{"compound": "CSi2", "space_group": "I41/amd", "method": "WC", "near-Fermi-level density of states (DOS, window half-width ≈ 0.2 eV) [states/eV per atom]": 0.203}
{"compound": "CaZnLaAg", "space_group": "P4mm, No. 99", "method": "BEEF-vdW", "near-Fermi-level density of states (DOS, window half-width ≈ 0.2 eV) [states/eV per atom]": 0.878}